DFT results

## Al5Ga3Ge6SiAs9 (space group Cm, no. 8), (010) surface
DFT (r2SCAN) results
surface energy: 0.78 J/m2

## GaRbC9Te2 (space group P2_1/c, no. 14), (100) surface
r2SCAN+rVV10 results
surface energy: 0.11 J/m2

## Cd2(OH)2ClF (space group Pmc21)
r2SCAN+rVV10, without spin-orbit coupling, over all directions results
mean electron mass: 0.38 m_e

## TcLiO4 (space group F-43m, no. 216)
HSEsol results
volume: 24.3 Å³/atom